At the LDA level, GeBiSbTe4 in R-3m (-1% uniaxial strain along [1-100]) shows a calculated band gap of 0.36 eV. When unstrained GeBiSbTe4 (trigonal, R-3m) is measured, the band gap is 0.2 eV.

At the PBE level, cubic Ni₃Pd in Fm3̄m, no. 225 (under 2.5 GPa) shows a lattice constant a of 5.777 Å, a density of 9.733 g/cm³, a mean distance to the nearest neighbour of 2.501 Å, a shortest distance from Ni to its first shell of neighbours of 2.501 Å, a longest distance from Ni to its first shell of neighbours of 2.501 Å and a change in volume of -1.358 %.